DFT results

According to harmonic transition-state theory on rev-vdW-DF2, the reaction Rh(EtCp)(chd)* → Rh(cyclo[CH2CHCHCHCHCH])(EtCp)* + H* on Rh(211) precovered with 7.9 O per nm² (1.78 nm² cell, chd: 1,3-cyclohexadiene) (remark: this method missed its lab check on clean surfaces' barriers; the layer rearranges into a higher form than its reference, and a lower one may exist; may be too fast, as any rise to the separated fragments isn't counted) has a log10 of the reaction probability per collision from the gas (300 °C, if the layer doesn't block it) of -3.8.
According to harmonic transition-state theory on rev-vdW-DF2, the loss of one H atom from adsorbed H2O to the Mo(110) surface, leaving OH* and H*, at a N(CH3)2 precoverage of 4.5 per nm² (1.12 nm² of surface per periodic cell) (remark: this method missed its lab check on clean surfaces' barriers; the layer rearranges into a higher form than its reference, and a lower one may exist; any barrier to entering the layer is left out) has a log10 of the reaction probability per collision from the gas (300 °C, if the layer doesn't block it) of -2.7.
According to harmonic transition-state theory on rev-vdW-DF2, adsorbed NH3 → adsorbed NH2 + adsorbed H on Ru(10-15) bearing 1.2 adsorbed chd per nm² (1.69 nm² cell, chd: 1,3-cyclohexadiene) (remark: this method missed its lab check on clean surfaces' barriers; any barrier to entering the layer is left out) has a log10 of the reaction probability per collision from the gas (300 °C, if the layer doesn't block it) of -0.9.
According to harmonic transition-state theory on r²SCAN+rVV10//rev-vdW-DF2, the dissociation of SiH2Cl2* into SiHCl2* and H* on the Si-terminated (112) surface of tetragonal WSi2 precovered with 14.5 Si/nm² (1.24 nm² of surface per periodic cell) (remark: the same calculation in rev-vdW-DF2 missed its lab check on clean surfaces' barriers; the surface itself rearranges; the layer rearranges into a lower form than its reference; the search may have missed a lower arrangement of the layer) has a log10 of the reaction probability per collision from the gas (300 °C) of -1.8.
At the harmonic transition-state theory on RPBE//rev-vdW-DF2 level, the reaction Ir(hfac)(CO)2* → Ir(hfac)(CO)* + CO* on Ir(111) precovered with 6.2 CH3 per nm² (1.61 nm² cell, hfac: hexafluoroacetylacetonate) (remark: may be too fast, as any rise to the separated fragments isn't counted) shows a log10 of the reaction probability per collision from the gas (300 °C, if the layer doesn't block it) of -18.7.
According to harmonic transition-state theory on r²SCAN+rVV10//rev-vdW-DF2, MoF6(ads) → MoF5(ads) + F(ads) on tetragonal MoSi2(112) (Si termination, F precoverage 7.3 nm⁻²) (1.24 nm² of surface per periodic cell) (remark: the same calculation in rev-vdW-DF2 missed its lab check on clean surfaces' barriers; the surface itself rearranges; the layer rearranges into a higher form than its reference, and a lower one may exist; may include a further rebuilding of the surface; any barrier to entering the layer is left out; the saddle is mainly another motion than the bond's breaking; may be too fast, as any rise to the separated fragments isn't counted) has a log10 of the reaction probability per collision from the gas (300 °C, if the layer doesn't block it) of 0.0.